Calculations on Ac5Am in Cmmm with r²SCAN yield a plasma frequency ωp of 2.92 eV, an RMS Fermi velocity of 3.53 ×10⁵ m/s, a ρ0 × λ of 21.5 ×10⁻¹⁶ Ω m², a lowest plasma frequency ωp of 2.40 eV, a plasma frequency along the direction where it is highest of 3.16 eV and a best-axis ρλ of 18.6 ×10⁻¹⁶ Ω m².